Computed values

crystal; symmetry; system; theory; remark; result
rutile tin dioxide; -; antimony substituting for tin neighboring zinc substituting for tin, +1 charge state, S = 1, near-C1 symmetry; DD-PBE0 on HSE06 geometries; -; "net spin on all the O atoms 2.03 electrons; net spin on all the Sb atoms 0.00 electrons; net spin on all the Sn atoms -0.03 electrons; net spin on all the Zn atoms 0.00 electrons"
monoclinic ZrO2; P21/c; Si on Zr's site next to Y on Zr's site, charge 0, spin 1/2, about C1 symmetry; PBEsol on HSE06 geometries; a lower, rearranged state exists; "net spin on all the O atoms 1.02 electrons; net spin on all the Si atoms 0.00 electrons; net spin on all the Y atoms 0.00 electrons; net spin on all the Zr atoms -0.02 electrons"
wurtzite ZnO; P63mc; Pd on Zn's site, charge +1, spin 3/2, about C3v symmetry; r2SCAN on HSE06 geometries; -; "net spin on all the O atoms 1.31 electrons; net spin on all the Pd atoms 1.60 electrons; net spin on all the Zn atoms 0.09 electrons"
cubic yttrium oxide; -; antimony substituting for yttrium, defect charge -3, S = 1/2, Y position (6 × O, d_avg = 2.28 Å), ~C2 point symmetry; HSE06 hybrid DFT; this charge is never the stable one; "net spin on all the O atoms 0.37 electrons; net spin on all the Sb atoms 0.51 electrons; net spin on all the Y atoms 0.12 electrons"